* LiRh2Al [Fm-3m, no. 225]: PBEsol bulk resistivity at room temperature 6.8 uOhm cm
* AlVO4 [P3121]: r²SCAN ε_s 5.7
* BiOAt [Pnma, no. 62]: r²SCAN+rVV10 electron band mass 0.42 m0
* KSi2N3 [P21/c]: HSE06 E_form -0.88 eV per atom
* AgInI2 [I4/mcm, no. 140]: r²SCAN+rVV10 E_form -0.39 eV per atom
* Tl2SrSnSe3 [R3m, no. 160]: r²SCAN+rVV10 calculated min. direct gap 0.79 eV
* Na2PbBi [Fm-3m]: r²SCAN+rVV10 transparency bandwidth above the lowest plasmon energy 0.50 eV, spectral bandwidth of optical hyperbolicity 0.00 eV, chroma in the L*a*b* color space 1, color coordinate L* 95, a* value -1, yellowness (b*) 0.00
* Ba4OI6 [P63mc, no. 186]: r²SCAN+rVV10 net magnetization 0.00 μB per atom
* SrBi7 [Pm-3m, no. 221]: r²SCAN lowest of the three principal plasma energies 6.48 eV, α_sol (flat surface) 8 %, Q_LSP (−ε′/ε″) at 633 nm 7.22, reflectivity R(λ = 633 nm) 95 %, luminous transmittance in daylight (10 nm film) 43 %
* ordered Ba0.5Sr0.5S [R-3m, no. 166], gap: HSE06, wavelength: 589, thickness: 500: an independent-particle absorption spectrum (r²SCAN, shifted to HSE06's gap) constringence 16.3
* ordered InGe0.5Si0.5O3 [P-31c, no. 163]: a calculation of effective masses (r²SCAN on HSE06's structure, without spin-orbit coupling) r2SCAN-calculated average m_h* 0.65 m0, conduction-band density of states effective mass 0.32 m0, electron effective mass in the lightest direction 0.23 m0, maximum directional electron effective mass 0.39 m0, splitting between the lowest and next conduction bands at the conduction band minimum 1.67 eV, hole DOS mass 1.17 m0
* Na3TlF6 [R3, no. 146]: r²SCAN+rVV10 ε_s 5.0
* MnPd2Zn [I4/mmm, no. 139]: r²SCAN net magnetization 0.00 μB per atom
* Y2AlH2 [I4/mmm, no. 139]: r²SCAN phonon-limited resistivity at 300 K along the most conductive direction (r2SCAN) 17.48 uOhm cm
* SrTi2SnO6 [R3m]: DD-r²SCANH with spin-orbit coupling DD-r²SCANH E_g(min. direct) − E_g(fundamental) 0.19 eV
* CuZn4PS3 [P3m1, no. 156]: DD-RSH-CAM with spin-orbit coupling calculated difference between the lowest direct and fundamental band gaps (E_dir − E_g) in DD-RSH-CAM 0.00 eV
* ordered Rb0.5Na1.5SO4 [P-3m1, no. 164]: r²SCAN+rVV10 net magnetization 0.00 μB per atom
* RhBe2 [I4/mmm, no. 139]: r²SCAN V/N 9.9 A^3/atom
* BaAgAsSe6 [R3, no. 146]: r²SCAN+rVV10 theoretical density 4.68 g/cm³, atomisation energy per atom 3.22 eV per atom
* tungstia [Ima2, no. 46]: r²SCAN, at 0 K, by one route spontaneous polarization P_s 61.8 μC/cm2
* CsNa2HSe2 [I4mm, no. 107]: r²SCAN calculated min. direct gap 2.90 eV
* Nb2V3Ga [Cm, no. 8]: r²SCAN V/N 15.2 A^3/atom
* K5CdP [P-6m2, no. 187]: r²SCAN electron-phonon resistivity at 300 K along the direction of highest conductivity 6.43 uOhm cm, electrical resistivity anisotropy ratio (max/min) 19.32, r2SCAN electron-phonon resistivity at 77 K in the Ziman approximation 2.07 uOhm cm, phonon-limited (1/ρ)(dρ/dT) at T = 300 K from r2SCAN 0.34 % per K, Drude relaxation time at 300 K (r2SCAN) 53.8 fs, Drude plasma frequency calculated with r2SCAN 3.11 eV
* M-yttrium orthoniobate: r²SCAN electronic contribution to the dielectric constant 4.47, lowest optical phonon frequency 131 cm⁻¹, max. Gamma-point phonon frequency (incl. LO/TO splitting) 844 cm⁻¹